Calculated properties

## TaZnAl (P4/nmm), on the lattice of TaAuAl
optB86b-vdW results
density of electronic states g(E) within roughly 0.2 eV on either side of the Fermi level: 0.491 states/eV per atom

## RhIn2 (P4/mmm)
BEEF-vdW results
density of electronic states g(E) within roughly 0.2 eV on either side of the Fermi level: 0.541 states/eV per atom
Fermi velocity averaged over the Fermi surface: 6.465 10⁵ m/s
Voigt–Reuss–Hill shear modulus: 37.70 GPa
Hill-averaged Young's modulus: 98.31 GPa
second-order elastic constant C11: 148.3 GPa
second-order elastic constant C12: 28.91 GPa

## cubic CuGaMgY (#216)
WC results
density of electronic states g(E) within roughly 0.2 eV on either side of the Fermi level: 0.349 states/eV per atom
Fermi velocity averaged over the Fermi surface: 7.346 10⁵ m/s

## trigonal C₅HfSi₂Ta₂ (#156)
rVV10 results
density of electronic states g(E) within roughly 0.2 eV on either side of the Fermi level: 0.322 states/eV per atom

## cubic CuHfInPd (#216), +4.5% biaxial strain in (110), no Poisson relaxation
HSE03 results
density of electronic states g(E) within roughly 0.2 eV on either side of the Fermi level: 0.350 states/eV per atom
Fermi velocity averaged over the Fermi surface: 5.742 10⁵ m/s
strain energy: 59.90 meV/atom
direction-averaged in-plane stress σip (positive for tension): 11.12 GPa

## orthorhombic CoGe₂ (#58)
WC results
density of electronic states g(E) within roughly 0.2 eV on either side of the Fermi level: 0.508 states/eV per atom

## tetragonal BCaPd₃ (#99)
r²SCAN+SOC results
density of electronic states g(E) within roughly 0.2 eV on either side of the Fermi level: 0.341 states/eV per atom

## tetragonal B₂BaIrRh (#119)
LDA (VWN) results
density of electronic states g(E) within roughly 0.2 eV on either side of the Fermi level: 0.243 states/eV per atom

## NbCu3 (P63/mmc)
r²SCAN+SOC results
density of electronic states g(E) within roughly 0.2 eV on either side of the Fermi level: 0.890 states/eV per atom

## orthorhombic ordered Al₁.₅Ga₀.₅NAs (#35)
DFT-LDA results
density of electronic states g(E) within roughly 0.2 eV on either side of the Fermi level: 0.168 states/eV per atom

## tetragonal Ca₄LaMg (#123)
HSE06 hybrid DFT results
remark: doubtful
density of electronic states g(E) within roughly 0.2 eV on either side of the Fermi level: 1.100 states/eV per atom

## Ba2AuCu (R3m), +2.4% uniaxial strain along [1-100], other dimensions held
DFT (PBEsol) results
density of electronic states g(E) within roughly 0.2 eV on either side of the Fermi level: 0.676 states/eV per atom
Fermi velocity averaged over the Fermi surface: 3.470 10⁵ m/s
strain energy: 3.092 meV/atom
σ (uniaxial, tension positive): 1.120 GPa

## rhombohedral BrHLu (#166)
BEEF-vdW results
remark: doubtful: the average over energy may be far from the value at the Fermi level itself, and can even change the other way
density of electronic states g(E) within roughly 0.2 eV on either side of the Fermi level: 0.158 states/eV per atom

## orthorhombic S₂Se₂SnZn₃ (#65)
DFT (PBEsol) results
density of electronic states g(E) within roughly 0.2 eV on either side of the Fermi level: 0.165 states/eV per atom
Voigt–Reuss–Hill shear modulus: 35.95 GPa
Hill-averaged Young's modulus: 93.62 GPa
Hill-averaged Poisson ratio: 0.302
longitudinal wave velocity of the polycrystalline aggregate: 4.636 km/s
aggregate shear-wave velocity VS: 2.470 km/s

## hexagonal AsLaPd (#194)
rev-vdW-DF2 results
density of electronic states g(E) within roughly 0.2 eV on either side of the Fermi level: 0.440 states/eV per atom

## hexagonal CoSe₂V₆ (#189)
r2SCAN meta-GGA results
density of electronic states g(E) within roughly 0.2 eV on either side of the Fermi level: 0.989 states/eV per atom